Computed values

Formula	Space group	Method	Remark	Formation energy [eV/atom]
Zn2Hg2Cd3Se7	R3m	DFT-PBEsol	-	-0.5
ordered Ga0.5Al0.5P	P2/m	DFT (LDA)	doubtful: it includes the strain energy of another functional's geometry	-0.3
Y3As2Bi	P-3m1	OFR2	-	-1.5
ordered In0.8Al0.2As0.4P0.6	Imm2	DFT-PBEsol	-	-0.2
chalcopyrite AgAlS2	I-42d	PET-OMAD-S (machine-learned potential)	-	-0.8
Cu3ZrS4	P-43m	SOGGA	-	-0.6
Ba4S3O	C2/m	r2SCAN+rVV10	-	-2.4
ScYRb2S4	P-3m1	DFT-PBEsol	-	-1.8
AuYP2	I-4m2	r2SCAN+rVV10	-	-0.8
ordered SnS1.5Te0.5	P-3m1	optPBE-vdW	-	-0.4
HgB2C8As8	P-3m1	r2SCAN+D3(BJ)	-	1.3
Ni5Co2Fe	P2/m	DFT-r2SCAN	-	0.0
Eu3MgSe2Te2	R3m	DFT-r2SCAN	-	-1.9
ordered Cd0.75Mg0.25S0.5Se0.5	R3m	DFT (LDA)	-	-0.8
InScTe3	P21/m	optB88-vdW	-	-0.9
ordered PbS0.8Te0.2	R-3m	DFT-r2SCAN	-	-0.6
Pb4S2SeTe	C2/m	r2SCAN+SOC	doubtful: it includes the strain energy of another functional's geometry	-0.5
CoVSi	F-43m	DFT-PBEsol	-	-0.6
ordered Rb0.5K0.5BiF4	C2/m	PET-MAD-S 1.6 (machine-learned potential)	-	-2.8
indium germanate (In2Ge2O7)	Fd-3m	DFT-r2SCAN	-	-1.8
ZnGa6SiN8	P-42m	PET-MAD-S 1.6 (machine-learned potential)	-	-0.7
LiNbO3-type PbZnO3	-	DFT-HSE06	-	-1.0
InZnZr2	Pmmm	DFT-HSE06	-	-0.3
Zr4CN2	I-4m2	DFT-r2SCAN	-	-1.4
Sc2In3YN6	C2/m	DFT-PBEsol	-	-0.9
ScBi2O4F	C2/m	DFT-PBEsol	-	-2.2
Ga3PAsSb	P3m1	PET-MAD-S 1.6 (machine-learned potential)	-	-0.3
In4ScLu3	I4/mmm	r2SCAN+SOC	-	-0.5
K2NiF4-type rubidium tetrafluorozincate	-	DFT-r2SCAN	-	-2.9
NiIrTiGe	I-4m2	DFT-PBEsol	-	-0.6
ordered In0.2Ga0.8P	Imm2	DFT-PBEsol	-	-0.4
VNaOCl4	C2	r2SCAN+D3(BJ)	-	-1.8